Computed values

r²SCAN predicts that Sr₂Pd₄ZnAs₃ (P4̄m2) has a real part of the dielectric constant at a wavelength of 633 nm of -6.3 and an ε2 at 633 nm of 12.